Simulation summary

| compound | system | theory | result |
|---|---|---|---|
| gaseous TaMe5 | name: pentamethyltantalum | ωB97M-V//ωB97X-D3(BJ) | proportion of Ta 5d character in the extra electron's orbital in the optimised anion structure 85 %; proportion of H 1s character in the extra electron's orbital in the optimised anion structure 10 %; rms radius of the added electron's orbital at the anion equilibrium geometry 1.6 Å |
| gaseous [TaF5]2 | name: tantalum pentafluoride dimer | ωB97M-V//ωB97X-D3(BJ) | proportion of Ta 5d character in the extra electron's orbital in the optimised anion structure 73 %; proportion of F 2p character in the extra electron's orbital in the optimised anion structure 17 %; excess-electron MO fraction outside the free atoms' occupied AO shells (optimized anion) 8 %; rms radius of the added electron's orbital at the anion equilibrium geometry 1.3 Å |
| gaseous TaCl4I | name: tetrachloroiodotantalum | ωB97M-V//ωB97X-D3(BJ) | proportion of Ta 5d character in the extra electron's orbital in the optimised anion structure 67 %; proportion of Cl 3p character in the extra electron's orbital in the optimised anion structure 18 %; proportion of I 5p character in the extra electron's orbital in the optimised anion structure 8 %; excess-electron MO fraction outside the free atoms' occupied AO shells (optimized anion) 7 %; rms radius of the added electron's orbital at the anion equilibrium geometry 1.8 Å |
| gaseous TaCl5(thf) | name: pentachloro(tetrahydrofuran)tantalum | ωB97M-V//ωB97X-D3(BJ) | proportion of Ta 5d character in the extra electron's orbital in the optimised anion structure 69 %; proportion of Cl 3p character in the extra electron's orbital in the optimised anion structure 24 %; excess-electron MO fraction outside the free atoms' occupied AO shells (optimized anion) 7 %; rms radius of the added electron's orbital at the anion equilibrium geometry 1.7 Å |